CdSbS2Br (C2/m)
functional: GGA-PBE
formation energy from the elements: -0.52 eV atom⁻¹

MgIn2Cl4 (I-42d)
functional: GGA-PBE
ρ_calc: 2.84 g/cc
energy relative to the most stable decomposition products: 48 meV atom⁻¹
cohesive energy Ec: 2.96 eV atom⁻¹

rhombohedral CrVO3 (R-3, rhombohedral)
functional: r²SCAN
formation energy from the elements: -2.54 eV atom⁻¹

B33 ZrNi
functional: GGA-PBE
ρ_calc: 7.41 g/cc
energy relative to the most stable decomposition products: -53 meV atom⁻¹
cohesive energy Ec: 5.95 eV atom⁻¹
total DOS at the Fermi energy: 0.63 per eV per atom
expt.: cohesive energy = 5.88 eV per atom (B33 (CrB type))

cubic MnCo4Al3 (Im-3m, cubic)
functional: r2SCAN+rVV10
formation energy from the elements: -0.43 eV atom⁻¹

monoclinic Mn2CoGe2 (P2_1/m, monoclinic)
functional: r²SCAN
volume per atom: 14.4 Å³/atom

hexagonal LiB2 (P6/mmm, hexagonal)
functional: r²SCAN
G: 73 GPa
elastic modulus (E): 178 GPa

RbFeF3 (Cmmm)
functional: r2SCAN+U
E_AFM − EFM at the same geometry: -37.7 meV per magnetic atom
Δ(E_AFM − EFM) per +1% volumetric strain: 1.58 meV per magnetic atom
(V_↑↑ − V_↑↓)/V_↑↓: 0.45 %
moment magnitude with parallel spin alignment relative to that with antiparallel alignment: 1.01
percentage loss of antiferromagnetic stabilisation energy (vs FM) under 1% tensile volumetric strain: 4.2 %
E(FM) − E(AFM) with both orders on one fixed structure: 38 meV per magnetic atom

monoclinic K2CeAg2S4 (C2/m, monoclinic)
functional: r2SCAN+rVV10
net spin moment: 0.00 μ_B/atom

orthorhombic LuFe4Ge2 (Pnnm, orthorhombic)
functional: r²SCAN
volume per atom: 14.6 Å³/atom

triclinic GdLu2Co6 (P-1, triclinic)
functional: r²SCAN
formation energy from the elements: -0.16 eV atom⁻¹

rhombohedral Ba4CaS5 (R-3m, rhombohedral)
functional: G0W0 with the Bethe-Salpeter equation (from r2SCAN)
remark: estimated for the indirect exciton, with the direct one at 3.72 eV
calculated G0W0+BSE optical gap: 3.44 eV